Calculated properties

We ran ωB97X-D3(BJ) on the reactant complex of the gas-phase ligand exchange Sc(acac)3 + AlH3 → ScH(acac)2 + AlH2(acac) (singlet; acac: acetylacetonate) and found that its length of the Sc–O bond that is cleaved in the reaction is 2.11 Å, its Mayer bond order for the scandium–oxygen bond that undergoes cleavage in the reaction is 0.69, its length of the Al–H bond that is cleaved in the reaction is 1.59 Å, its Mayer bond order for the aluminum–hydrogen bond that undergoes cleavage in the reaction is 0.93, its separation of the scandium and hydrogen atoms between which the reaction forms a bond is 3.23 Å and its Sc-H MBO (bond formed on reaction) is 0.03.